Computed values

Formula	Symmetry	Theory	Formation enthalpy [eV atom⁻¹]
FrLi3S2	P-3m1	r2SCAN+SOC	-1.17